crystal & symmetry & system & method & strain normal to the (0001) plane [%] \\
\hline
α-GaN & - & +3% biaxial strain in the (0001) plane & PBEsol & -1.411 \\
2H-WSe2 & P63/mmc & -3% biaxial strain in the (0001) plane & PBE+D3(BJ) & 1.208 \\
silver gold oxide AgAu3O2 & R-3m, no. 166 & +1.5% biaxial strain in the (0001) plane & PBEsol & -2.329 \\
alpha-BeO & - & +3.6% biaxial strain in the (0001) plane & PBE & -1.348 \\
HfWN2 & P-6 & +1.5% biaxial strain in the (0001) plane & r2SCAN & -0.686 \\
ordered HfS1.2Se0.8 & P3m1, no. 156 & +2% biaxial strain in the (0001) plane & PBE+D3(BJ) & -0.843 \\
hafnium niobium tungsten carbide HfNb3WC5 & R3m, no. 160 & +0.5% biaxial strain in the (0001) plane & PBEsol & -0.341 \\
lithium niobate-type ZnGeO3 & - & +1% biaxial strain in the (0001) plane & PBEsol & -0.751 \\
hexagonal MoP & - & +1.2% biaxial strain in the (0001) plane & PBE & -0.710 \\
Fe3GaBi & R-3m & -0.8% biaxial strain in the (0001) plane & PBE & 0.458 \\
bismuth iron aluminum oxide BiFe2AlO6 & R3, no. 146 & -1.5% biaxial strain in the (0001) plane & PBE & 1.621 \\
ordered Ta0.5Nb0.5N & P-3m1, no. 164 & +1.2% biaxial strain in the (0001) plane & PBE & -0.627 \\